Computed values

crystal	case	functional	remark	result
one Pd adatom at the triangular-microfaceted B step of the Ag(111) surface	-	r2SCAN+rVV10	-	nearest-neighbour distance to Ag at the foot of the step 2.64 Å; Bader partial charge at the base of the step -0.23 e; absolute Hirshfeld spin magnetic moment at the base of the step 0.00 μ_B
InF3(01-12)	reaction In* + 3 F* + N2H4(g) → In vacancy + InF3(N2H4)(g) at a top In atom (originally bonded to 6 F), 1.17 nm² cell	HSE06-D3(BJ)//r2SCAN+rVV10	not checked against measurements	overall energy of reaction per atom etched 3.33 eV
(001)-oriented polar orthorhombic HfO$_2$ (space group Pca2_1) between short-circuited (0001)-oriented rhenium electrodes	8-cation-layer monodomain film, sharp interfaces, hcp Re electrodes strained to the film lattice, P referenced to cubic fluorite	TASK on r2SCAN+rVV10 geometries	the same calculation in HSE06 missed its lab check; the electrode is strained by up to 5.3%	electron injection barrier at the electrode from which the polarization points away 1.91 eV; electron barrier Φ$_e$ at the interface with positive bound polarization charge 3.36 eV; hole barrier Φ$_h$ at the interface with negative bound polarization charge 4.00 eV; depth of the valence-band maximum below the electrode Fermi level (P toward the interface) 2.56 eV
chd adsorbed on Al/Ru-terminated RuAl(110)	chd: 1,3-cyclohexadiene	RPBE//rev-vdW-DF2	the same calculation in rev-vdW-DF2 missed its lab check	energy of adsorption (negative = exothermic) -0.72 eV; E$_f$ (vs. CH$_4$(g), H$_2$(g)) 6.54 eV